Calculated properties

CdZn5O6 [Pmm2] / GGA-PBEsol (remark: without LO-TO splitting) / highest phonon wavenumber at q = 0 (without LO–TO splitting): 533 cm⁻¹
PtAu5 [Cmmm], -2.4% (100) biaxial strain / HSE (remark: without LO-TO splitting) / highest phonon wavenumber at q = 0 (without LO–TO splitting): 161 cm⁻¹
Zn5S2Se2Te [R3m], +1.5% biaxial strain in the (10-10) plane / GGA-PBEsol (remark: without LO-TO splitting) / highest phonon wavenumber at q = 0 (without LO–TO splitting): 317 cm⁻¹
half-Heusler ZrRuTe / GGA-PBEsol (remark: without LO-TO splitting) / highest phonon wavenumber at q = 0 (without LO–TO splitting): 215 cm⁻¹
Si4C3Ge [Pmm2] / GGA-PBEsol (remark: without LO-TO splitting) / highest phonon wavenumber at q = 0 (without LO–TO splitting): 798 cm⁻¹
Li2HgSiSe2Te2 [Fmm2], shear strain of +2.4% between the [010] and [100] directions / HSE (remark: without LO-TO splitting) / highest phonon wavenumber at q = 0 (without LO–TO splitting): 413 cm⁻¹
Na3LuO3 [Pm-3m] / GGA-PBEsol (remark: without LO-TO splitting) / highest phonon wavenumber at q = 0 (without LO–TO splitting): 406 cm⁻¹
YSeI [Pmmn] / r2SCAN+D3(BJ) (remark: without LO-TO splitting) / highest phonon wavenumber at q = 0 (without LO–TO splitting): 202 cm⁻¹
Ta2Al3Si [Fmmm] / HSE (remark: without LO-TO splitting) / highest phonon wavenumber at q = 0 (without LO–TO splitting): 430 cm⁻¹
ordered CuIn0.5Al0.5S2 [I-42m], uniaxially strained by -4.5% along [001], zero transverse strain / GGA-PBEsol (remark: without LO-TO splitting) / highest phonon wavenumber at q = 0 (without LO–TO splitting): 473 cm⁻¹
TiNbWAl [P4mm], at 7.5 GPa / r²SCAN (remark: without LO-TO splitting) / highest phonon wavenumber at q = 0 (without LO–TO splitting): 334 cm⁻¹
Cu2ZrP2 [P-3m1], uniaxially strained by +4.5% along [0001], zero transverse strain / GGA-PBEsol (remark: without LO-TO splitting) / highest phonon wavenumber at q = 0 (without LO–TO splitting): 326 cm⁻¹
Sn6S2Se3Te [P2/m] / GGA-PBEsol (remark: without LO-TO splitting) / highest phonon wavenumber at q = 0 (without LO–TO splitting): 203 cm⁻¹
ordered Cs0.5K0.5NaS [P4mm] / GGA-PBEsol (remark: without LO-TO splitting) / highest phonon wavenumber at q = 0 (without LO–TO splitting): 229 cm⁻¹
NiCo2Al3 [P4/mmm] / HSE12s (remark: without LO-TO splitting) / highest phonon wavenumber at q = 0 (without LO–TO splitting): 425 cm⁻¹
HfRuCoGa [F-43m] / MACE-MPA-0 (machine-learned potential) (remark: without LO-TO splitting) / highest phonon wavenumber at q = 0 (without LO–TO splitting): 205 cm⁻¹
Ti3AlC [Pm-3m] / GGA-PBEsol (remark: without LO-TO splitting) / highest phonon wavenumber at q = 0 (without LO–TO splitting): 709 cm⁻¹
Sr3FeCu2O6 [C2/m] / PET-OMat-S (machine-learned potential) (remark: without LO-TO splitting) / highest phonon wavenumber at q = 0 (without LO–TO splitting): 513 cm⁻¹
NSe [C2/c], at 0.5 GPa / HSE06+D3(BJ) (remark: without LO-TO splitting) / highest phonon wavenumber at q = 0 (without LO–TO splitting): 852 cm⁻¹
B4PAs2Sb [R3m] / GFN1-xTB (tight binding) (remark: without LO-TO splitting) / highest phonon wavenumber at q = 0 (without LO–TO splitting): 769 cm⁻¹
PbCl4 [I-42m], at 6 GPa / rVV10 (remark: without LO-TO splitting) / highest phonon wavenumber at q = 0 (without LO–TO splitting): 342 cm⁻¹
La2Zn2Sn [Immm] / GGA-PBEsol (remark: without LO-TO splitting) / highest phonon wavenumber at q = 0 (without LO–TO splitting): 190 cm⁻¹
PdAuIn2 [P-3m1] / HSE12 (remark: without LO-TO splitting) / highest phonon wavenumber at q = 0 (without LO–TO splitting): 195 cm⁻¹
ZnPb3S3Se [R3m] / HSE (remark: without LO-TO splitting) / highest phonon wavenumber at q = 0 (without LO–TO splitting): 249 cm⁻¹